DFT results

compound, system, theory, remark, result
neutral P atom interacting with a neutral Br atom in vacuum, "lowest-energy state found, with respect to the isolated atoms", scalar-relativistic CCSD(T), not checked against measurements, pair interaction energy at an interatomic distance of 1.6 Å 4.308 eV; pair interaction energy at an interatomic distance of 1.8 Å -0.575 eV; pair interaction energy at an interatomic distance of 2 Å -2.297 eV
the gas-phase silylation Mo((CH3)3CN)2(N(CH3)2)2 + Si2H6 → Mo((CH3)3CN)2(N(CH3)2)(SiH3) + SiH3N(CH3)2, -, PBE0-D3(BJ)//ωB97X-D3(BJ), not checked against measurements, ΔrH(298 K) -14.3 kJ/mol